gas-phase reaction Mo(EtCp)(CO)2(NO) + H2 → MoH(CO)2(NO) + EtCpH | ωB97M-V//PBE0-D3(BJ) (remark: not checked against measurements) | reaction enthalpy at 298 K 308.6 kJ mol⁻¹ | reaction Gibbs energy, Δ_rG, at T = 298 K and p = 1 bar 285 kJ mol⁻¹ | reaction Gibbs energy, Δ_rG, at T = 500 K and p = 1 bar 268 kJ mol⁻¹ | reaction Gibbs energy, Δ_rG, at T = 700 K and p = 1 bar 252 kJ mol⁻¹
gaseous CH3CF=CH2, name: 2-fluoropropene | ωB97M-V//ωB97X-D3(BJ) | ΔE_relax (cation, neutral geometry → cation geometry) -0.35 eV
amorphous mixed oxide of indium, gallium and zinc in the atomic proportions 2:2:1, O atom (neighbours Ga at 1.90 Å (which has 4 O), In at 2.13 Å (4 O), Ga at 2.19 Å (5 O), In at 2.37 Å (6 O); 2.39 Å from the defect) at interstitial H (charge 0; as H on metal; nearest metals In at 2.3 Å, Ga at 2.3 Å, In at 2.4 Å, Ga at 2.4 Å and Ga at 2.9 Å) | LAK on r²SCAN geometries (remark: a learned potential made the glass; this form is never the stable one in HSE06) | ¹⁷O Fermi contact term -24.8 MHz | ¹⁷O hyperfine principal value (smallest in magnitude) -10.9 MHz | ¹⁷O hyperfine coupling A_yy (intermediate-magnitude principal value) -11.4 MHz | ¹⁷O hyperfine coupling A_zz (largest-magnitude principal value) -52.1 MHz
gas-phase dissociative ionization e⁻ + Sb(OEt)2 → Sb(OEt) + OEt⁺ (rearranged) + 2 e⁻ | CCSD(T)//ωB97X-D3(BJ) (remark: not checked against measurements) | minimum energy thermochemically required for the reaction at 0 K 9.22 eV
gaseous Fe(OAc)2 | ωB97M-V//PBE0-D3(BJ) | triplet energy relative to the quintet 42.6 kJ mol⁻¹
LaNiSi2 in Cmcm, orthorhombic, unit cell chosen so that c < a < b | r2SCAN | a-axis lattice constant 4.229 angstrom | unit-cell parameter b 16.625 angstrom | c-axis length 4.096 angstrom
organosilicate glass (SiCOH) with one methyl group to each Si (modelled as Si22C22O33H66), reaction Si-CH3 + H2O → Si-OH + CH4 of one molecule with one Si-CH3 bond, at one 1.83 Å bond picked for a low product, with the attacked Si bonded to 3 O and 1 C, and the leaving C to 3 H and 1 Si at angles of 108°, 111° and 113° to the bond | r²SCAN on r²SCAN+rVV10 geometries (remark: barely checked against measurements; the glass is a bond-switching model; probably about 0.2 eV too low, to judge by coupled cluster on molecules) | ΔE‡ (relative to the separated gas molecule and glass) 2.06 eV | E_act with respect to the molecule's most favorable state next to the bond 2.01 eV
a-ZrO2/a-SiO2 interface with a nearby oxygen vacancy, 3-coordinated site (all Zr) in amorphous ZrO2, 5.6 Å away from interface 1 | TASK (remark: one site in one model; the glass itself may hold the carrier; the same calculation in HSE06 missed its lab check) | (+1/0) charge transition level above the VBM of amorphous ZrO2 4.24 eV